Computed values

BeCdSSe (space group P3m1, #156), (11-20) facet, film thickness 5.7 Å
functional: HSE06
average nearest-neighbour interatomic distance: 2.213 angstrom
film thickness (nucleus to nucleus): 4.553 angstrom
smallest interatomic separation: 2.048 angstrom

Ca6Pt5Ag (space group Cmmm, #65), (010) facet, film thickness 14.6 Å
functional: r²SCAN
average nearest-neighbour interatomic distance: 2.942 angstrom
film thickness (nucleus to nucleus): 12.66 angstrom
smallest interatomic separation: 2.861 angstrom

SrPd2Sb (space group Pnma, #62), (001) facet, film thickness 9.5 Å
functional: r²SCAN
average nearest-neighbour interatomic distance: 2.773 angstrom
film thickness (nucleus to nucleus): 8.486 angstrom
smallest interatomic separation: 2.566 angstrom

NaLi2AgI4 (space group I-42m), (100) surface, 6.6 Å film
functional: PBEsol
average nearest-neighbour interatomic distance: 2.713 angstrom
film thickness (nucleus to nucleus): 6.444 angstrom
smallest interatomic separation: 2.607 angstrom

LiCdBO3 (space group P-1, #2), (110) facet, film thickness 8.8 Å
functional: HSE06
average nearest-neighbour interatomic distance: 1.579 angstrom
film thickness (nucleus to nucleus): 7.396 angstrom
smallest interatomic separation: 1.358 angstrom

YRhGe (space group Pnma, #62), (110) facet, film thickness 3.6 Å
functional: r²SCAN
average nearest-neighbour interatomic distance: 2.525 angstrom
film thickness (nucleus to nucleus): 3.073 angstrom
smallest interatomic separation: 2.376 angstrom

KZnP, film with its surfaces parallel to the (11-20) planes, approximately 10 Å thick, indexed in the ordered unit cell, with Cs on the outermost K sites
functional: PBEsol
average nearest-neighbour interatomic distance: 2.585 angstrom
thickness between the outermost atoms: 9.464 angstrom
separation between a replacement atom and the closest atom in the rest of the thin film: 3.430 angstrom

MgGa2 (space group P63/mmc, #194), (0001) facet, film thickness 13.6 Å
functional: r²SCAN
average nearest-neighbour interatomic distance: 2.712 angstrom
film thickness (nucleus to nucleus): 13.67 angstrom
smallest interatomic separation: 2.573 angstrom

Sc2NiAs (space group Amm2, #38), (010) facet, film thickness 5.5 Å
functional: r²SCAN
average nearest-neighbour interatomic distance: 2.550 angstrom
film thickness (nucleus to nucleus): 3.950 angstrom
smallest interatomic separation: 2.445 angstrom

HfPd4Au4 (space group I4/mmm, #139), (001) facet, film thickness 3.9 Å
functional: r²SCAN
average nearest-neighbour interatomic distance: 2.664 angstrom
film thickness (nucleus to nucleus): 1.966 angstrom
smallest interatomic separation: 2.545 angstrom

ZnIn8, film with its surfaces parallel to the (100) planes, ~10 Å thick ({110} of the parent cubic lattice), outermost In replaced by Mg
functional: PBEsol
average nearest-neighbour interatomic distance: 3.068 angstrom
thickness between the outermost atoms: 7.744 angstrom
separation between a replacement atom and the closest atom in the rest of the thin film: 3.028 angstrom

CuNi3Sn2Sb (space group Cm, #8), (010) facet, film thickness 9.9 Å
functional: PBEsol
average nearest-neighbour interatomic distance: 2.493 angstrom
film thickness (nucleus to nucleus): 8.345 angstrom
smallest interatomic separation: 2.425 angstrom

Sr4SSe3 (space group P2/c), (110) surface, 11.0 Å film
functional: HSE06
average nearest-neighbour interatomic distance: 2.979 angstrom
film thickness (nucleus to nucleus): 9.869 angstrom
smallest interatomic separation: 2.831 angstrom

Mg3VRh4 (space group R-3m, #166), (10-10) facet, film thickness 3.7 Å
functional: r²SCAN
average nearest-neighbour interatomic distance: 2.449 angstrom
film thickness (nucleus to nucleus): 3.678 angstrom
smallest interatomic separation: 2.154 angstrom

RhGeO4 (space group Cmmm, #65), (100) facet, film thickness 12.6 Å
functional: r²SCAN
average nearest-neighbour interatomic distance: 1.888 angstrom
film thickness (nucleus to nucleus): 12.10 angstrom
smallest interatomic separation: 1.767 angstrom

WCr (space group Pm-3m, #221), (110) facet, film thickness 4.2 Å
functional: r²SCAN
average nearest-neighbour interatomic distance: 2.438 angstrom
film thickness (nucleus to nucleus): 1.990 angstrom
smallest interatomic separation: 2.438 angstrom

VO (space group R-3m, #166), (11-20) facet, film thickness 9.2 Å
functional: r²SCAN
remark: doubtful
average nearest-neighbour interatomic distance: 2.077 angstrom
film thickness (nucleus to nucleus): 8.664 angstrom
smallest interatomic separation: 2.057 angstrom

ordered Sn0.5Si1.5GeC (space group Fmm2, #42), (110) facet, film thickness 7.4 Å
functional: r²SCAN
average nearest-neighbour interatomic distance: 2.038 angstrom
film thickness (nucleus to nucleus): 7.410 angstrom
smallest interatomic separation: 1.788 angstrom

ordered SnSe1.5Te0.5 (space group Pm, #6), freestanding sheet, 1 monolayer
functional: HSE06+D3
average nearest-neighbour interatomic distance: 2.733 angstrom
thickness between the outermost atoms: 3.353 angstrom
lattice parameter a: 3.889 angstrom
cell length b: 6.705 angstrom

Mn4FePtNi4 (space group P4/m, #83), (110) facet, film thickness 4.7 Å
functional: PBEsol
average nearest-neighbour interatomic distance: 2.417 angstrom
film thickness (nucleus to nucleus): 3.719 angstrom
smallest interatomic separation: 2.318 angstrom

KIrF6 (space group R-3m, #166), (11-20) facet, film thickness 15.2 Å
functional: HSE06
average nearest-neighbour interatomic distance: 1.997 angstrom
film thickness (nucleus to nucleus): 14.32 angstrom
smallest interatomic separation: 1.846 angstrom

SrSiAs2 (space group I-42d, #122), (110) facet, film thickness 12.6 Å
functional: HSE06
average nearest-neighbour interatomic distance: 2.500 angstrom
film thickness (nucleus to nucleus): 11.30 angstrom
smallest interatomic separation: 2.201 angstrom

Ti2InN (space group P63/mmc), (11-20) surface, 7.6 Å film
functional: r²SCAN
average nearest-neighbour interatomic distance: 2.244 angstrom
film thickness (nucleus to nucleus): 6.388 angstrom
smallest interatomic separation: 1.947 angstrom

Pb6STe5 (space group P-3m1, #164), (10-10) facet, film thickness 3.9 Å
functional: HSE06
average nearest-neighbour interatomic distance: 2.935 angstrom
film thickness (nucleus to nucleus): 4.043 angstrom
smallest interatomic separation: 2.861 angstrom